Q: What does r2SCAN+rVV10 give for a zero-bias junction of w-Al0.86B0.14N(0001) with Nb-terminated NbN(111) on both sides (8 cation planes thick, ordered alloy with zigzag chains of the rarer cation, rock-salt NbN strained to fit the film, single domain, at the interface that the polarization points away from) (remark: not checked against measurements; an electrode reconstructed; an interface reacted)?
A: The interplanar distance from the film's interfacial cation layer to the nearest electrode plane is 2.59 Å, the buckling Δz of the first electrode plane is 0.41 Å, the areal charge density σ of the nearer electrode half from Bader analysis is 5.52 e/nm², the mean Bader charge on the outermost nitrogen atoms of the film is -2.24 e and the maximum protrusion of film nitrogen beyond the film's outermost cations is 1.11 Å.